Computed values

r2SCAN run on ReMnGe₂ [P6₃/mmc] finished: density = 10.75 g/cm³, energy above competing phases = 151 meV/atom, cohesive energy = 4.56 eV/atom, states at Fermi level = 0.42 per eV per atom
r²SCAN+rVV10 run on KMoAsS [R3m] finished: volume = 20 Å³ per atom
r²SCAN+rVV10 run on Zn2Sn2As3P [Fmm2] finished: formation energy = -0.2 eV per atom
r2SCAN run on Co₆NiPd [Fm3̄m] finished: shear modulus = 78 GPa, Young's modulus = 208 GPa
r²SCAN+DMFT at 600 K with a fixed double counting, paramagnetic run on Co3Pt [P4/mmm] finished: paramagnet's gap by DMFT = 0.0 eV, paramagnet's largest lasting local moment along one axis by DMFT = 0.81 μB
r²SCAN+U run on HgNi₃XeO₈ [R3̄m] finished: largest atomic moment = 1.68 μB, magnetisation = 0.00 T, lead of parallel spins over the best other order = -3 meV per magnetic atom
r²SCAN+rVV10 run on Sb₂O₂(C₂O₄) [P1̄], without spin polarization finished: formation energy = -1.3 eV per atom
r²SCAN+U run on brownmillerite Sr₂Co₂O₅ [Pnma] finished: largest altermagnetic splitting = 0.14 eV, mean altermagnetic splitting = 0.020 eV, lead of the best altermagnetic order over the best other = 14.3 meV per magnetic atom